Relaxed structures from a DFT study of interstitial O near the interface of HfO2/SiO2 on Si(110)

They can include metastable forms and reference structures, such as a clean host or a free molecule. Learned potentials proposed many of the starting structures, and made any amorphous part.

A periodic cell (H4Hf34O131Si122), relaxed in r2SCAN:
291
Lattice="10.8885 0 0 0 11.549 0 -0.6497 0.8591 35.8661" pbc="T T T"
Si 2.338 5.811 0.108
Si 7.974 5.91 0.186
Si 1.105 7.866 0.227
Si 2.482 9.818 0.174
Si 6.689 3.9 0.318
Si 7.862 10.047 0.33
Si 2.549 2.098 0.424
Si 1.192 0.193 0.514
Si 6.428 0.365 0.5
Si 8.065 2.009 0.479
Si 1.053 3.894 0.492
Si 6.85 7.937 0.494
Si 3.857 5.913 2.039
Si 9.282 5.959 2.244
Si 5.221 7.87 2.185
Si 10.684 7.877 2.225
Si 3.81 9.778 2.175
Si 3.885 2.151 2.338
Si 5.307 4.04 2.256
Si 9.285 9.799 2.293
Si 10.719 0.14 2.406
Si 5.125 0.166 2.383
Si 9.381 2.063 2.392
Si 10.646 4.014 2.402
Si 2.543 5.96 4.089
Si 6.581 0.16 4.229
Si 2.491 2.13 4.23
Si 7.936 2.088 4.238
Si 6.608 4.041 4.21
Si 7.958 5.962 4.186
Si 1.136 7.863 4.175
Si 6.576 7.864 4.175
Si 2.518 9.764 4.173
Si 7.939 9.782 4.217
Si 1.192 0.155 4.276
Si 1.148 4.07 4.278
Si 5.226 0.179 6.139
Si 10.678 0.174 6.144
Si 3.876 2.118 6.135
Si 5.236 4.041 6.12
Si 3.858 5.955 6.08
Si 9.313 5.969 6.123
Si 5.219 7.87 6.098
Si 10.696 7.873 6.128
Si 3.877 9.795 6.114
Si 9.315 9.791 6.145
Si 9.318 2.108 6.162
Si 10.677 4.046 6.201
Si 7.943 5.97 8.033
Si 6.564 7.877 8.027
Si 1.179 11.73 8.021
Si 6.581 0.193 8.062
Si 2.529 2.118 8.064
Si 7.957 2.117 8.096
Si 1.161 4.036 8.13
Si 6.59 4.037 8.05
Si 2.532 5.95 8.06
Si 1.18 7.889 8.051
Si 2.537 9.809 8.062
Si 7.928 9.797 8.064
Si 9.37 5.989 9.902
Si 10.653 11.722 9.865
Si 3.85 2.133 10.019
Si 9.359 2.116 10.012
Si 5.269 4.022 10.001
Si 3.872 5.925 10.03
Si 5.203 7.88 9.954
Si 10.707 7.912 9.964
Si 3.865 9.821 10.034
Si 9.305 9.811 9.979
Si 5.226 11.747 9.984
Si 10.685 4.066 10.067
Si 2.324 2.169 11.849
Si 6.817 4.019 11.805
Si 8.053 5.996 11.803
Si 6.665 7.875 11.78
Si 1.08 11.731 11.751
Si 1.202 7.868 11.877
Si 6.627 11.768 11.866
Si 8.072 2.054 11.986
Si 2.508 5.942 11.993
Si 2.481 9.843 11.98
Si 7.996 9.822 11.952
Si 0.986 4.073 12.13
Si 5.33 4.098 13.527
Si 5.108 0.441 13.62
Si 3.786 2.344 13.602
Si 5.358 8.012 13.69
Si -0.158 11.729 13.714
Si 4.038 6.011 13.813
Si 9.246 6.011 13.814
Si -0.102 7.796 13.801
Si 4.066 9.922 13.765
Si 9.466 9.703 13.858
Si 9.189 1.908 14.127
Si 10.402 4.004 14.166
O 1.218 11.888 14.662
H 5.83 0.706 14.866
H 8.239 6.228 14.891
O 6.355 8.358 14.943
O 3.243 2.789 15.125
O 5.596 3.946 15.189
O 0.828 7.825 15.186
O 3.476 5.474 15.296
O 8.738 9.35 15.297
O 8.207 1.492 15.402
O 3.853 9.688 15.389
O 0.22 4.245 15.655
Si 4.075 4.028 15.861
Si 7.253 9.248 15.953
O 6.827 10.812 16.112
Si 1.25 11.566 16.242
O 0.424 10.179 16.368
Si 0.906 8.647 16.578
Si 7.605 0.598 16.653
Si 3.437 9.924 16.92
O 2.704 11.372 16.905
O 0.519 1.187 17.013
Si -0.156 4.523 17.203
O 2.396 8.702 17.208
O 9.37 5.4 17.346
O 4.039 3.915 17.441
O 7.16 8.505 17.359
O 6.533 1.437 17.549
O 8.798 11.662 17.631
O -0.081 8.05 17.673
O 10.413 3.184 18.04
O 1.034 5.297 17.974
O 4.522 9.947 18.115
Si 0.496 1.96 18.416
Si 8.628 5.789 18.713
O 7.039 5.928 18.654
O 1.952 2.35 19.018
Si 6.525 1.839 19.138
O 8.982 7.362 19.167
Hf 6.852 7.977 19.218
Si 10.482 8.03 19.242
O 7.312 3.212 19.345
Hf 3.68 3.75 19.387
Hf 9.142 11.164 19.507
O -0.088 1.034 19.643
Si 1.251 5.564 19.586
O 4.781 7.945 19.691
Si 4.242 9.525 19.687
O 5.024 2.086 19.782
O 2.835 5.587 19.803
O 7.741 9.66 19.881
O 7.293 0.655 19.985
O 0.599 7.011 19.977
O 10.404 9.476 19.963
O 9.001 5.022 20.089
O 2.758 9.874 20.162
O 0.575 4.39 20.46
O 5.036 4.843 20.526
Hf 7.007 4.589 20.749
O 5.275 10.165 20.75
O 6.727 6.777 21.035
Hf 1.642 1.49 21.096
O 3.024 2.991 21.156
Hf 4.536 6.704 21.49
O 9.071 11.329 21.535
Hf 6.947 10.816 21.635
O 3.207 0.527 21.849
Hf 10.113 4.694 21.926
O 3.119 8.017 22.018
O 0.756 11.239 22.002
Hf 4.605 2.158 22.053
O 6.411 3.104 22.076
O 9.583 7.488 22.102
Hf 10.038 9.476 22.238
Hf 2.532 10.039 22.194
O 8.096 5.073 22.537
O 7.838 9.259 22.606
O 5.684 12.04 22.648
O 9.471 2.916 22.691
O 1.046 2.211 22.832
O 3.425 5.617 22.811
Hf 7.764 7.177 22.828
O 0.55 5.569 22.983
O 0.982 8.823 22.96
Hf 10.172 0.928 23.247
O 5.64 7.46 23.162
Hf 1.808 7.007 23.452
Hf 7.605 2.946 23.769
O 3.768 2.97 23.752
O 3.82 10.031 23.821
O 8.253 1.011 23.872
O 9.843 10.532 23.898
O 5.985 4.751 24.477
Hf 4.023 4.936 24.6
O 6.338 10.14 24.642
Hf 5.028 11.691 24.612
O 6.057 1.929 24.785
Hf 1.959 2.357 24.767
O 8.341 6.773 24.756
O 3.361 7.146 24.826
Hf 4.92 8.513 24.75
O 0.221 1.206 25.014
O 3.188 0.809 25.265
O 2.128 4.332 25.339
O 0.748 6.835 25.331
Hf 8.331 10.536 25.407
O 7.973 3.557 25.655
Hf 7.16 5.487 26.044
O 9.809 9.218 25.992
O 5.881 7.127 26.106
Hf 9.848 7.335 26.077
O 8.904 12.044 26.463
O 3.917 5.528 26.724
O 4.609 9.308 26.716
O 5.363 11.863 26.662
Hf 6.432 2.375 26.753
O 1.652 2.058 26.874
Hf 1.796 5.799 26.887
O 7.457 9.801 27.047
Hf -0.074 12.094 27.039
O 4.412 2.612 27.229
O 8.635 6.155 27.318
Hf 3.315 0.809 27.417
O 6.255 4.315 27.416
O 1.745 10.877 27.396
O 0.191 4.655 27.547
Hf 4.576 7.435 27.685
O 2.542 7.657 27.702
O 0.013 7.318 27.886
Hf 5.899 10.261 28.025
Hf 1.084 9.065 28.222
O 10.317 10.448 28.4
O 6.832 1.714 28.547
O -0.391 1.769 28.48
Hf 4.438 4.297 28.453
O 2.477 4.617 28.522
Hf 1.098 3.054 28.651
Hf 9.817 5.601 28.929
O 5.622 8.58 29.044
O 4.342 11.47 29.028
O 4.986 6.09 29.152
O 2.639 1.82 29.271
O 7.921 11.245 29.571
O 8.342 4.526 29.693
Si 9.406 10.573 29.738
Si 7.292 1.156 29.973
O 0.225 4.226 30.144
O 1.3 9.015 30.12
O 9.074 9.104 30.216
O 4.675 3.314 30.311
Hf 4.1 1.165 30.592
O 9.988 6.728 30.551
O 8.37 2.123 30.663
O 3.677 8.251 30.747
O 7.413 7.121 30.764
O 10.272 11.423 30.803
O 6.029 0.931 30.944
Hf 5.433 7.321 30.937
Si 8.844 7.746 31.035
Si 8.195 3.693 31.055
Si 2.226 8.415 31.322
O 0.406 2.197 31.722
Si 0.059 3.788 31.702
Si 5.198 4.058 31.699
O 6.799 3.881 31.843
O 4.813 5.586 31.825
O 1.684 6.983 31.867
Si -0.288 0.771 32.08
O 9.401 4.028 32.117
O 3.226 11.801 32.109
O 8.957 8.204 32.618
O 5.766 8.361 32.636
O 2.15 9.391 32.617
O 1.103 4.561 32.676
O 4.433 3.052 32.779
O 9.219 0.991 32.906
H 6.688 8.486 32.874
O 0.759 11.544 33.032
Si 1.25 6.117 33.125
Si 2.259 10.931 33.057
O -0.218 6.52 33.674
Si 9.539 7.604 33.972
Si 4.3 3.009 34.386
O 2.237 6.352 34.43
Si 8.942 1.114 34.466
O 2.698 10.898 34.651
O 8.356 6.848 34.801
O 8.089 2.436 34.889
O 2.757 3.012 34.878
O 5.037 4.357 34.942
O 10.184 8.773 34.908
O 8.198 11.287 34.947
O 4.977 1.647 34.981
O -0.519 1.282 35.171
H -0.559 4.546 35.241

A periodic cell (H4Hf34O131Si122, charge -2), relaxed in r2SCAN:
291
Lattice="10.8885 0 0 0 11.549 0 -0.6497 0.8591 35.8661" pbc="T T T"
Si 2.362 5.902 0.157
Si 8.006 6.041 0.273
Si 1.12 7.954 0.322
Si 6.689 8.022 0.267
Si 6.717 4.016 0.372
Si 2.458 9.923 0.361
Si 7.868 10.096 0.353
Si 6.454 0.432 0.538
Si 2.569 2.188 0.457
Si 1.075 3.988 0.528
Si 1.183 0.299 0.643
Si 8.057 2.107 0.571
Si 3.877 6.014 2.096
Si 5.277 7.949 2.2
Si 5.317 4.127 2.305
Si 9.297 6.021 2.293
Si 10.682 7.957 2.302
Si 3.848 9.837 2.289
Si 9.29 9.9 2.294
Si 5.138 0.252 2.422
Si 3.898 2.234 2.384
Si 10.704 0.235 2.511
Si 9.386 2.162 2.472
Si 10.67 4.102 2.452
Si 2.558 6.033 4.137
Si 7.975 6.036 4.236
Si 1.147 7.933 4.234
Si 6.582 7.932 4.184
Si 7.955 9.851 4.236
Si 1.212 0.23 4.343
Si 6.597 0.229 4.268
Si 2.511 2.203 4.281
Si 7.936 2.17 4.304
Si 1.173 4.133 4.322
Si 6.614 4.122 4.264
Si 2.531 9.833 4.255
Si 3.873 6.021 6.123
Si 5.246 7.929 6.125
Si 5.243 0.237 6.183
Si 10.689 0.232 6.199
Si 3.896 2.175 6.178
Si 9.33 2.168 6.214
Si 5.246 4.105 6.172
Si 10.691 4.106 6.241
Si 9.325 6.026 6.169
Si 10.705 7.933 6.18
Si 3.898 9.85 6.179
Si 9.322 9.85 6.173
Si 1.19 0.226 8.071
Si 6.595 0.237 8.107
Si 2.541 2.163 8.101
Si 7.968 2.163 8.143
Si 6.604 4.086 8.097
Si 2.543 6.001 8.098
Si 7.957 6.019 8.077
Si 1.19 7.939 8.099
Si 6.576 7.924 8.057
Si 7.942 9.843 8.099
Si 2.552 9.856 8.121
Si 1.175 4.083 8.166
Si 9.378 6.027 9.946
Si 10.665 11.752 9.912
Si 5.278 4.056 10.042
Si 5.22 7.916 9.985
Si -0.173 7.951 10.01
Si 9.31 9.846 10.02
Si 5.242 11.781 10.033
Si 9.369 2.148 10.053
Si 3.862 2.165 10.05
Si 10.69 4.101 10.097
Si 3.886 5.961 10.059
Si 3.88 9.855 10.09
Si 6.819 4.045 11.85
Si 8.055 6.021 11.842
Si 6.67 7.906 11.815
Si 1.098 11.745 11.791
Si 2.329 2.19 11.867
Si 1.218 7.894 11.913
Si 6.634 11.794 11.924
Si 8.079 2.083 12.024
Si 2.511 5.963 12.008
Si 8.009 9.849 12.001
Si 2.508 9.865 12.045
Si 0.993 4.092 12.15
Si 3.78 2.36 13.62
Si 5.324 4.115 13.564
Si 5.113 0.467 13.682
Si 5.356 8.013 13.72
Si -0.138 11.743 13.749
Si 4.025 6.027 13.822
Si 9.254 6.009 13.843
Si -0.092 7.785 13.823
Si 9.487 9.701 13.902
Si 4.083 9.938 13.851
Si 9.2 1.911 14.148
Si 10.426 4.005 14.186
O 1.238 0.4 14.702
H 5.798 0.806 14.932
H 8.264 6.226 14.934
O 6.37 8.274 14.981
O 3.216 2.81 15.136
O 5.565 3.973 15.234
O 0.824 7.769 15.223
O 3.444 5.501 15.305
O 8.758 9.292 15.332
O 8.213 1.463 15.41
O 3.863 9.704 15.477
O 0.274 4.243 15.665
Si 4.032 4.055 15.872
Si 7.264 9.188 15.971
O 6.824 10.753 16.044
O 0.437 10.162 16.286
Si 1.234 11.566 16.267
Si 7.568 0.543 16.619
Si 0.881 8.638 16.582
Si 3.407 9.913 17.003
O 2.66 11.36 16.992
O 0.418 1.121 17.051
Si -0.113 4.531 17.206
O 9.432 5.438 17.325
O 2.355 8.688 17.25
O 3.951 3.943 17.45
O 7.153 8.485 17.395
O 6.435 1.357 17.461
O -0.173 8.137 17.668
O 8.713 11.619 17.659
O 10.391 3.199 18.027
O 1.089 5.3 17.981
O 4.483 9.909 18.207
Si 0.38 1.919 18.44
O 7.042 5.863 18.578
Si 8.632 5.746 18.683
Si 6.425 1.762 19.044
O 1.844 2.295 19.028
O 7.232 3.126 19.23
O 8.956 7.312 19.19
Hf 6.816 7.877 19.237
Si 10.413 8.058 19.235
Hf 3.55 3.749 19.378
O 4.904 2.049 19.641
Si 1.262 5.654 19.586
Hf 8.916 11.147 19.575
O -0.224 1.014 19.673
O 4.788 7.853 19.736
Si 4.218 9.409 19.764
O 2.836 5.634 19.873
O 0.627 7.11 19.917
O 7.586 9.605 19.918
O 7.113 0.588 19.951
O 8.976 4.933 20.028
O 10.255 9.453 20.032
O 2.692 9.633 20.18
O 0.555 4.508 20.449
O 4.987 4.721 20.487
Hf 6.994 4.489 20.655
O 5.16 10.058 20.91
O 6.697 6.601 21.011
Hf 1.553 1.403 21.073
O 2.917 2.938 21.143
Hf 4.536 6.538 21.58
O 8.883 11.315 21.606
O 3.149 11.947 21.592
Hf 4.588 2.011 21.796
Hf 10.172 4.901 21.947
Hf 6.86 10.584 21.863
O 6.358 3.055 22
O 0.668 11.086 22.003
O 9.64 7.118 22.094
O 3.12 7.856 22.141
Hf 2.491 9.942 22.177
Hf 10.037 9.339 22.264
O 7.976 8.953 22.431
O 8.1 4.955 22.47
O 5.706 0.556 22.606
O 9.531 2.945 22.629
O 1.027 2.009 22.872
Hf 7.747 6.986 22.875
O 0.77 5.466 23.028
O 5.687 7.506 23.045
O 0.949 8.694 23.033
O 3.722 5.457 23.141
Hf 10.056 0.91 23.237
O 3.791 2.463 23.651
Hf 7.666 3.156 23.656
Hf 1.898 6.951 23.652
O 3.854 10.162 23.665
O 9.595 10.473 23.832
O 8.22 1.169 24.05
O 6.474 10.245 24.115
O 6.271 4.871 24.279
Hf 4.914 8.639 24.531
Hf 4.374 4.261 24.64
Hf 5.133 11.959 24.559
Hf 1.917 2.086 24.78
O 5.996 2.34 24.835
O 8.489 6.846 24.763
O 0.157 0.967 25.011
O 3.334 7.528 24.991
O 2.199 4.043 25.218
O 3.261 0.617 25.367
Hf 8.248 10.675 25.431
O 8.283 3.639 25.527
O 0.692 6.773 25.451
O 5.964 7.112 25.9
Hf 7.272 5.523 26.022
O 10.012 9.526 26.07
Hf 9.855 7.591 26.181
O 6.286 11.749 26.229
O 4.011 5.328 26.393
O 4.7 9.383 26.459
O 8.8 0.69 26.608
Hf 7.146 2.149 26.601
Hf 1.87 5.477 26.749
O 7.544 9.442 26.793
O 1.513 1.946 26.882
O 4.331 2.411 27.041
O 6.376 4.115 27.133
Hf -0.085 11.974 27.113
O 8.665 6.214 27.326
Hf 4.471 7.307 27.259
O 1.717 10.797 27.41
Hf 3.212 0.758 27.472
O 0.247 4.647 27.614
O 2.46 7.396 27.622
Hf 5.984 10.1 27.809
O -0.196 7.505 28.035
Hf 4.656 3.946 28.292
O 2.649 4.306 28.296
Hf 1.148 8.99 28.302
O -0.379 1.71 28.546
O 6.748 1.914 28.524
O -0.511 10.442 28.567
O 4.632 11.447 28.551
O 4.977 5.974 28.746
O 5.445 8.442 28.75
Hf 1.111 2.975 28.765
Hf 9.848 5.697 28.963
O 2.594 1.584 29.317
O 7.951 11.352 29.381
O 8.362 4.55 29.653
Si 9.385 10.67 29.826
Si 7.163 1.173 29.898
O 0.305 4.358 30.127
O 1.491 8.78 30.124
O 4.791 3.272 30.199
O 8.927 9.246 30.356
Hf 5.365 7.092 30.457
O 9.751 6.797 30.614
O 3.208 10.368 30.608
Hf 3.936 12.102 30.62
O 8.225 2.124 30.665
O 5.939 12.253 30.821
O 10.195 11.529 30.924
Si 8.187 3.71 31.025
O 7.204 7.389 31.026
Si 8.719 7.887 31.185
O 4.107 8.228 31.296
Si 2.603 8.866 31.383
Si 5.202 4.008 31.598
O 4.785 5.539 31.552
O 0.441 2.338 31.668
Si 0.107 3.95 31.702
O 6.815 3.964 31.829
O 9.42 4.081 32.05
O 1.914 7.329 32.007
Si -0.271 0.934 32.143
O 3.294 12.204 32.522
O 1.123 4.806 32.622
O 8.947 8.319 32.741
O 4.473 3.202 32.817
O 2.264 9.645 32.804
O 9.265 1.241 32.984
Si 1.367 6.372 33.116
O 0.768 11.735 33.111
Si 2.298 11.187 33.26
O -0.121 6.713 33.706
Si 9.583 7.715 34.068
Si 4.334 3.111 34.407
Si 8.945 1.234 34.544
O 2.295 6.441 34.507
O 2.788 3.094 34.922
O 8.442 6.909 34.911
O 2.662 11.111 34.868
O 8.154 11.41 34.934
O 5.026 1.759 35.019
O 8.128 2.569 34.993
O 5.052 4.458 35.011
H 5.119 8.858 34.958
O 10.192 8.901 35.013
O -0.533 1.308 35.295
H -0.54 4.659 35.276

A periodic cell (H4Hf34O131Si122, charge -2), relaxed in r2SCAN:
291
Lattice="10.8885 0 0 0 11.549 0 -0.6497 0.8591 35.8661" pbc="T T T"
Si 2.427 5.814 0.12
Si 7.983 6.062 0.18
Si 2.563 9.798 0.179
Si 6.8 3.944 0.285
Si 1.2 7.863 0.309
Si 7.859 9.892 0.299
Si 2.585 2.085 0.438
Si 1.248 0.16 0.512
Si 6.526 0.297 0.511
Si 8.103 2 0.504
Si 1.123 3.906 0.491
Si 3.962 5.949 2.03
Si 5.387 7.87 2.032
Si 5.374 4.039 2.215
Si 9.325 5.937 2.187
Si 3.927 9.736 2.155
Si 9.325 9.803 2.218
Si 3.948 2.146 2.341
Si 10.722 7.866 2.259
Si 10.774 0.115 2.408
Si 5.185 0.163 2.373
Si 9.46 2.059 2.389
Si 10.706 4.029 2.402
Si 2.617 5.954 4.069
Si 8.021 5.969 4.149
Si 6.608 7.854 4.088
Si 2.593 9.752 4.138
Si 6.653 0.146 4.21
Si 2.559 2.125 4.234
Si 7.998 2.084 4.224
Si 6.674 4.041 4.181
Si 1.203 7.853 4.175
Si 8.002 9.76 4.17
Si 1.268 0.145 4.257
Si 1.225 4.058 4.264
Si 5.293 0.166 6.121
Si 10.738 0.159 6.12
Si 3.948 2.107 6.128
Si 9.38 2.099 6.147
Si 5.302 4.035 6.099
Si 3.927 5.952 6.063
Si 9.365 5.96 6.093
Si 5.302 7.86 6.054
Si 10.754 7.863 6.12
Si 3.946 9.777 6.087
Si 9.366 9.779 6.11
Si 10.736 4.042 6.181
Si 2.583 2.107 8.049
Si 6.647 4.029 8.036
Si 2.592 5.941 8.042
Si 8.002 5.963 8.011
Si 1.235 7.878 8.043
Si 6.615 7.867 8.004
Si 2.597 9.796 8.037
Si 7.989 9.783 8.043
Si 1.233 11.716 8.004
Si 6.64 11.727 8.046
Si 8.013 2.106 8.081
Si 1.216 4.028 8.113
Si 9.418 5.978 9.888
Si 5.257 7.868 9.939
Si -0.18 11.708 9.854
Si 3.897 2.119 10.008
Si 9.411 2.103 10
Si 5.318 4.01 9.989
Si 3.921 5.915 10.019
Si -0.127 7.899 9.96
Si 3.913 9.807 10.017
Si 9.357 9.797 9.966
Si 5.276 11.734 9.966
Si -0.153 4.054 10.053
Si 2.373 2.156 11.846
Si 6.857 4.006 11.802
Si 8.094 5.985 11.785
Si 6.702 7.864 11.778
Si 1.123 11.719 11.75
Si 1.245 7.857 11.882
Si 8.039 9.808 11.938
Si 6.669 11.754 11.85
Si 8.115 2.04 11.974
Si 2.555 5.93 11.987
Si 2.529 9.832 11.971
Si 1.031 4.059 12.122
Si 5.377 4.083 13.534
Si 5.155 0.425 13.61
Si 3.832 2.33 13.601
Si 5.394 7.998 13.691
Si -0.128 11.706 13.708
Si 4.077 5.994 13.808
Si 9.282 5.996 13.795
Si -0.071 7.785 13.799
Si 4.101 9.91 13.762
Si 9.485 9.685 13.855
Si 9.22 1.889 14.116
Si 10.43 3.986 14.149
O 1.238 11.851 14.68
H 5.88 0.694 14.854
H 8.281 6.209 14.88
O 6.369 8.342 14.97
O 3.285 2.769 15.133
O 5.634 3.935 15.205
O 0.835 7.819 15.207
O 3.51 5.46 15.298
O 8.755 9.343 15.305
O 8.244 1.481 15.411
O 3.872 9.697 15.395
O 0.205 4.228 15.668
Si 4.109 4.015 15.86
Si 7.272 9.241 15.962
O 6.847 10.805 16.133
Si 1.257 11.549 16.258
O 0.426 10.168 16.418
Si 0.917 8.634 16.596
Si 7.626 0.597 16.655
Si 3.451 9.915 16.922
O 2.708 11.359 16.933
O 0.53 1.182 17.018
Si -0.193 4.501 17.204
O 2.414 8.69 17.214
O 4.057 3.907 17.446
O 9.33 5.376 17.357
O 7.17 8.513 17.382
O 6.557 1.441 17.557
O 8.81 11.656 17.648
O -0.054 8.026 17.704
O 10.386 3.161 18.047
O 0.985 5.279 17.989
O 4.526 9.937 18.13
Si 0.49 1.952 18.42
Si 8.604 5.792 18.723
O 7.014 5.939 18.681
O 1.943 2.354 19.023
Si 6.526 1.839 19.146
O 8.97 7.363 19.169
Hf 6.832 7.99 19.235
Si 10.478 8.01 19.264
O 7.296 3.222 19.366
Hf 3.681 3.74 19.385
Hf 9.147 11.149 19.516
Si 1.213 5.521 19.6
O -0.083 1.02 19.651
O 4.754 7.935 19.707
Si 4.233 9.52 19.7
O 5.022 2.074 19.787
O 2.795 5.548 19.8
O 7.752 9.653 19.908
O 7.3 0.657 19.994
O 0.562 6.967 20.015
O 10.408 9.456 19.987
O 8.976 5.033 20.104
O 2.759 9.889 20.189
O 0.538 4.344 20.473
O 5.014 4.865 20.529
O 5.293 10.146 20.745
Hf 6.978 4.605 20.763
Hf 1.631 1.487 21.107
O 6.704 6.799 21.065
O 3.023 2.976 21.161
Hf 4.517 6.715 21.528
O 9.07 11.327 21.543
Hf 6.943 10.827 21.646
Hf 10.079 4.689 21.933
O 3.186 12.071 21.887
O 3.074 8.008 22.023
O 0.742 11.236 22.017
Hf 4.584 2.154 22.09
O 6.376 3.115 22.083
O 9.551 7.496 22.147
Hf 2.511 10.033 22.228
Hf 10.018 9.479 22.266
O 8.064 5.083 22.552
O 9.438 2.922 22.702
O 7.818 9.282 22.654
O 5.654 12.014 22.654
O 1.018 2.21 22.833
O 3.399 5.606 22.812
Hf 7.727 7.187 22.868
O 0.533 5.55 22.974
O 0.955 8.825 22.988
Hf 10.143 0.935 23.247
O 5.6 7.466 23.211
Hf 1.761 7.001 23.464
O 8.209 1.003 23.841
O 3.731 2.974 23.767
Hf 7.57 2.951 23.782
O 3.769 10.002 23.867
O 9.835 10.555 23.913
O 5.94 4.763 24.49
Hf 3.984 4.949 24.616
Hf 4.973 11.66 24.619
O 6.274 10.106 24.679
O 6.01 1.91 24.762
Hf 1.924 2.354 24.782
O 8.259 6.775 24.796
O 3.303 7.115 24.82
Hf 4.888 8.468 24.859
O 0.169 1.238 25.021
O 3.138 0.8 25.269
O 2.086 4.334 25.327
O 0.648 6.799 25.334
Hf 8.283 10.534 25.395
O 7.924 3.544 25.655
O 9.731 9.201 25.96
Hf 7.059 5.519 26.098
Hf 9.777 7.323 26.128
O 5.781 7.127 26.197
O 8.84 12.059 26.448
Hf 6.411 2.337 26.731
O 5.318 11.838 26.659
O 3.853 5.546 26.766
O 4.531 9.286 26.823
O 1.608 2.086 26.887
Hf 1.742 5.772 26.858
O 7.419 9.809 27.039
Hf -0.132 12.131 27.047
O 4.366 2.596 27.197
Hf 3.263 0.798 27.433
O 6.205 4.246 27.39
O 8.561 6.122 27.351
O 1.673 10.923 27.395
O 2.355 7.689 27.493
O 0.147 4.686 27.58
Hf 4.353 7.489 27.882
O -0.15 7.381 27.97
Hf 5.895 10.259 28.067
Hf 1.011 9.095 28.24
Hf 4.403 4.24 28.436
O 10.244 10.481 28.39
O -0.45 1.817 28.473
O 2.451 4.631 28.549
O 6.753 1.712 28.551
Hf 1.052 3.083 28.688
Hf 9.763 5.651 28.99
O 4.299 11.457 29.035
O 5.212 5.985 29.061
O 5.711 8.575 29.079
O 2.609 1.837 29.264
O 7.847 11.254 29.547
O 8.26 4.588 29.748
Si 9.342 10.599 29.736
O 3.504 7.703 29.914
Si 7.24 1.172 29.976
O 1.501 9.044 30.054
O 0.171 4.286 30.156
O 9.007 9.125 30.201
O 4.659 3.292 30.312
Hf 4.065 1.163 30.604
O 8.337 2.142 30.625
O 9.785 6.755 30.628
Hf 5.374 7.146 30.748
O 10.198 11.475 30.775
O 5.996 0.926 30.961
Si 8.172 3.697 31.081
O 7.262 7.378 31.205
Si 8.786 7.879 31.195
Si 2.559 8.317 31.191
O 0.388 2.23 31.672
Si 0.044 3.826 31.724
Si 5.186 3.987 31.726
O 4.811 5.525 31.794
O 1.886 6.942 31.807
O 6.783 3.835 31.884
O 4.241 8.375 31.997
Si -0.319 0.803 32.065
O 9.38 4.027 32.133
O 3.207 11.778 32.079
O 2.106 9.389 32.412
O 1.095 4.61 32.666
O 9.112 8.425 32.688
O 4.426 2.996 32.795
O 9.216 1.042 32.912
H 4.298 8.545 32.947
Si 2.208 10.872 32.985
O 0.74 11.549 32.959
Si 1.323 6.182 33.093
O -0.141 6.641 33.592
Si 9.625 7.706 34.023
Si 4.368 2.977 34.428
O 2.296 6.39 34.409
Si 8.958 1.071 34.496
O 2.656 10.813 34.566
O 8.439 6.93 34.806
O 8.166 2.426 34.925
O 2.824 3.008 34.905
O 5.138 4.331 34.907
O 8.182 11.257 34.904
O 5.042 1.612 34.995
O -0.587 8.83 34.975
O -0.475 1.178 35.161
H -0.487 4.598 35.229
Si 5.89 8.791 35.812
